Calculated properties

1. ordered InP0.5As0.5(11-20) surface (R3m), 8.6 Å film: HSE06 E_vac − E_VBM 5.45 eV
2. α-moly disilicide(001) surface (I4/mmm), 15.6 Å film: LDA average nearest-neighbor distance 2.541 Å, slab thickness d between the centres of the outermost atoms 14.05 Å, closest atom–atom distance 2.483 Å
3. AsP (R3m), (11-20) surface, 10.9 Å film: PBE (remark: doubtful: it includes the strain energy of another functional's geometry) specific surface energy 0.50 J/m²
4. SnCd2S3 (P-3m1), neutral argon interstitial (Ar_i), 24-atom cell, from the pure elements: r²SCAN defect formation enthalpy ΔH_f 3.72 eV
5. In3PSb2 (P3m1), sulfur on the antimony site (S_Sb) (site 1 of 2), 1 in 8: PBEsol average DOS within approximately ±0.4 eV of the Fermi level 0.127 states/eV per atom
6. cubic sodium monosulfide(110) surface, 13.9 Å film: revPBE+D3 (remark: doubtful: it includes the strain energy of another functional's geometry) specific surface energy 0.60 J/m²
7. Pd2Ni5 (C2/m): PET-OMat-S (machine-learned potential) V/N 12.2 Å³/atom
8. BaLiP (P31m), carbon on the phosphorus site (C_P) (next to 3 Ba and 6 Li), 1 in 9: PBEsol total magnetic moment per cell 1 μ_B
9. InYN2(001) surface (I4_1/amd), 4.6 Å film: PET-MAD-S 1.6 (machine-learned potential) specific surface energy 1.08 J/m²
10. SnTiSe4(110) surface (Imma), 5.2 Å film: r²SCAN (remark: doubtful: it includes the strain energy of another functional's geometry) specific surface energy 0.24 J/m²
11. FeCo4 (I4/mmm), neutral Fe vacancy, 25-atom cell: PBE mean outward NN displacement Δr around the defect -0.060 Å, maximum host-atom displacement Δr_max 0.154 Å
12. FeSi-type ruthenium monosilicide (P2_13), neutral ruthenium-site vacancy (V_Ru), 32-atom cell, Si-rich: r²SCAN (remark: doubtful: it includes the strain energy of another functional's geometry) defect formation enthalpy ΔH_f 0.28 eV
13. ordered In0.6Ga0.4P0.2As0.8 (R3m): PBE E_form -0.26 eV/atom
14. Ga3Al3As2PSb3 (P31m), (10-10) surface, 12.5 Å film: PBEsol+D3 CBM depth below vacuum 4.15 eV
15. NbW3S2Se6 (P1), neutral W vacancy (site 1 of 3), 24-atom cell: PBE+D3(BJ) mean outward NN displacement Δr around the defect 0.015 Å, maximum host-atom displacement Δr_max 0.401 Å
16. TiSi (titanium monosilicide) (Cmmm), (010) slab, 16.4 Å film: r²SCAN specific surface energy 1.20 J/m²
17. ordered Hf0.5Zr0.5SnS4 (P3m1), neutral sulfur-site vacancy (V_S) (site 2 of 8), 36-atom cell, from the pure elements: SevenNet-l3i5+D3(BJ) (machine-learned potential) defect formation enthalpy ΔH_f 1.64 eV
18. ordered Mg0.75Zn0.25O(11-20) surface (R-3m), 7.5 Å film: HSEsol CBM depth below vacuum 2.68 eV
19. BiSn2Sb3Te8 (Pm): r²SCAN V/N 33.0 Å³/atom
20. ordered Sn0.5Ge0.5O2 (P-42_1m), silver on the tin site (Ag_Sn), 1 in 4: TPSS (remark: doubtful: it includes the strain energy of another functional's geometry) energy of substitution 6.76 eV
21. V3Al3N8 (R3): SevenNet-l3i5 (machine-learned potential) E_form -0.86 eV/atom
22. H2InCrO4 (Pm), neutral H interstitial, 32-atom cell, from the pure elements: PBE defect formation enthalpy ΔH_f 1.61 eV
23. HfO2 (hafnium(IV) oxide) (Pca2_1), (100) slab, 10.5 Å film: HSE06@PBE E_vac − E_VBM 8.30 eV
24. ordered AlP0.5As0.5 (Cm): GFN1-xTB (tight binding) isotropic shear modulus μ (Hill approximation) 33.08 GPa, VRH Young's modulus 85.56 GPa, highest Γ-point phonon frequency of the simulation cell 411.3 cm-1, ν (Hill average) 0.293, hardness (Vickers, empirical estimate) 4.995 GPa, polycrystalline longitudinal elastic wave velocity v_l 6.046 km s⁻¹
25. TaCsTe3(10-10) surface (P6_3/mmc), 20.7 Å film: PBEsol average DOS within approximately ±0.2 eV of the Fermi level 0.394 states/eV per atom
26. ordered Si0.25Ge0.75S2 (C2): PBE V/N 24.7 Å³/atom
27. AlInO3 (R3c): SevenNet-0 (machine-learned potential) V/N 10.6 Å³/atom
28. CrSi (P213), (001) surface, 9.1 Å film: PBEsol (remark: doubtful) work function 4.43 eV [observed: CrSi (P213): work function 3.47 eV (298 K)]
29. ordered Zr0.5Ti0.5SSe (P-3m1), neutral zirconium-site vacancy (V_Zr), 24-atom cell: PBE+D3(BJ) mean outward NN displacement Δr around the defect 0.013 Å, maximum host-atom displacement Δr_max 0.033 Å
30. rock-salt ScN (Fm-3m): AM05 average DOS within approximately ±0.2 eV of the Fermi level 0.032 states/eV per atom
31. SnSi2Ge3 (P3m1), vanadium on the tin site, 1 in 4: PBEsol average DOS within approximately ±0.4 eV of the Fermi level 0.197 states/eV per atom, DOS spin polarization near E_F 40.51 %, total magnetic moment per cell 1.352 μ_B, maximum local spin moment 1.420 μ_B
32. ordered GaTe0.5Se0.25S0.25 (P3m1): HSE06@PBE computed maximum bandgap in the neighbourhood of the Fermi energy 0.616 eV, computed energy gap between occupied and unoccupied states 0.616 eV